First-principles data

Compound  Space group  Theory  Result
Na2ZnSnS4  I-4  HSEsol  ΔE_f -0.94 eV per atom
P4Rb2SiZn3  C222  LAK  D_calc 3.73 g/cm3; energy above the convex hull of competing phases 35 meV/atom
AgF4Lu  I41/amd  r2SCAN+rVV10  ΔE_f -3.30 eV per atom
CdCr4MnSe8  F-43m  r2SCAN  D_calc 5.40 g/cm3; energy above the convex hull of competing phases 2 meV/atom; cohesive energy 3.62 eV per atom
HfLa2N2Te2  I4/mmm  r2SCAN+rVV10  ΔE_f -1.87 eV per atom
Ni6Ge2Si  P-62m  PBE  ΔE_f -0.39 eV per atom
Si3Te12Y5  P2/m  r2SCAN+rVV10  cell volume per atom 33.8 A^3/atom
Hg3Rb2S4  Ibam  r2SCAN  cell volume per atom 28.2 A^3/atom